* Er2HfS5 (Pnma), interstitial Hf, in the growth that favours it most: r2SCAN with HSE06 band edges (remark: further charges may be stable) ΔH_f (E_F = E_VBM + E_g/2) 3.12 eV
* Ba2MgC6O6N6 (No. 148), F on the O site, host decomposition products as atomic reservoirs: r2SCAN with HSE06 band edges (remark: further charges may be stable) ΔH_f (E_F = E_VBM + E_g/2) 2.34 eV
* YSc3Se6 (No. 11), Se vacancy, crystallographic site 2e at (0.45, 0.25, 0.11), synthesis conditions most favoring the defect: r2SCAN with HSE06 band edges (remark: further charges may be stable) ΔH_f (E_F = E_VBM + E_g/2) 0.31 eV
* AgIn5S8 (No. 216), F on the S site, crystallographic site 16e at (0.87, 0.87, 0.87), synthesis conditions most favoring the defect: r2SCAN with HSE06 band edges ΔH_f (E_F = E_VBM + E_g/2) -0.55 eV
* LiScO2 (I41/amd), Li vacancy, in the growth that favours it most: r2SCAN with HSE06 band edges ΔH_f (E_F = E_VBM + E_g/2) 0.07 eV
* 2H-MoTe2 (P63/mmc), Ta on Mo's site, in the growth that favours it most: r2SCAN+rVV10 with HSE06 band edges ΔH_f (E_F = E_VBM + E_g/2) -0.11 eV
* trirutile-type Li2GeF6, O on the F site, 4f site at (0.28, 0.28, 0), at the chemical potential limit giving the lowest defect formation energy: r2SCAN with HSE06 band edges ΔH_f (E_F = E_VBM + E_g/2) 1.92 eV
* Ag3VSe3S (No. 160), antisite S on the Se sublattice, defect formation energy minimized over growth conditions: r2SCAN+rVV10 with HSE06 band edges ΔH_f (E_F = E_VBM + E_g/2) 0.26 eV
* PbAs2O6 (No. 162), Pb vacancy, defect formation energy minimized over growth conditions: r2SCAN with HSE06 band edges ΔH_f (E_F = E_VBM + E_g/2) 0.54 eV
* Rb2Cu2TiS4 (No. 132), S vacancy, defect formation energy minimized over growth conditions: r2SCAN with HSE06 band edges (remark: further charges may be stable) ΔH_f (E_F = E_VBM + E_g/2) 2.45 eV
* Ca4MgSi2N6 (No. 70), Nd on the Ca site, Wyckoff site 16g, x = 0.12, y = 0.12, z = 0.29, growth conditions minimizing the defect's E_form: r2SCAN with HSE06 band edges (remark: further charges may be stable) ΔH_f (E_F = E_VBM + E_g/2) 0.11 eV
* CaSb10O10S6 (No. 15), La on the Ca site, defect formation energy minimized over growth conditions: r2SCAN with HSE06 band edges (remark: further charges may be stable; The perfect crystal gains by a distortion that a defect or a carrier set off in another calculation, so it is probably unstable at 0 K, and these numbers are for the undistorted form) ΔH_f (E_F = E_VBM + E_g/2) -0.04 eV
* cubic Sc2O3, Dy on the Sc site, Wyckoff position 24d at (0.29, 0, 0.25), chemical potential limit that minimizes the defect formation energy: r2SCAN with HSE06 band edges ΔH_f (E_F = E_VBM + E_g/2) 0.41 eV
* Na4AgF5 (No. 71), Mg on the Na site, 4i site at (0, 0, 0.2), under the growth conditions most favorable for the defect: r2SCAN with HSE06 band edges (remark: further charges may be stable) ΔH_f (E_F = E_VBM + E_g/2) 1.93 eV
* Ca2Ge3O8 (No. 12), Sb on the Ge site, Wyckoff position 4h (0, 0.26, 0.5), at the chemical potential limit most favourable to the defect: r2SCAN with HSE06 band edges ΔH_f (E_F = E_VBM + E_g/2) -0.08 eV
* Sr2GeO4 (P21/c), interstitial Ge, in the growth that favours it most: r2SCAN with HSE06 band edges (remark: further charges may be stable) ΔH_f (E_F = E_VBM + E_g/2) 3.36 eV
* CdInPS (No. 160), P vacancy, defect formation energy minimized over growth conditions: r2SCAN+rVV10 with HSE06 band edges (remark: further charges may be stable) ΔH_f (E_F = E_VBM + E_g/2) 1.94 eV
* Bi2OS2 (No. 129), Pb on the Bi site, 2c site at fractional coordinates (0.25, 0.25, 0.63), growth optimized for forming this defect: r2SCAN+rVV10 with HSE06 band edges (remark: further charges may be stable) ΔH_f (E_F = E_VBM + E_g/2) 0.44 eV
* CuHg2AlSe4 (No. 82), La on the Hg site, 2c site at fractional coordinates (0, 0.5, 0.25), growth optimized for forming this defect: r2SCAN+rVV10 with HSE06 band edges ΔH_f (E_F = E_VBM + E_g/2) 1.16 eV
* Ag3PS4 (No. 31), Ni on the Ag site, Wyckoff site 4b, x = 0.22, y = 0.3, z = 0.45, growth conditions minimizing the defect formation energy: r2SCAN with HSE06 band edges ΔH_f (E_F = E_VBM + E_g/2) 0.85 eV
* BaSnF6 (R-3), F vacancy, in the growth that favours it most: r2SCAN with HSE06 band edges ΔH_f (E_F = E_VBM + E_g/2) 0.09 eV
* SrTiN2 (No. 129), La on the Sr site, defect formation energy minimized over growth conditions: r2SCAN with HSE06 band edges (remark: further charges may be stable; Its formation energy is below zero at every Fermi level, so either the crystal takes up this defect in bulk, or a competing phase that would limit it isn't listed) ΔH_f (E_F = E_VBM + E_g/2) -1.13 eV
* Ba2AgSi3 (No. 70), H in an interstitial position, defect formation energy minimized over growth conditions: r2SCAN with HSE06 band edges ΔH_f (E_F = E_VBM + E_g/2) 0.62 eV
* CuAlTeSe (Cc), Se vacancy, in the growth that favours it most: r2SCAN with HSE06 band edges ΔH_f (E_F = E_VBM + E_g/2) 2.46 eV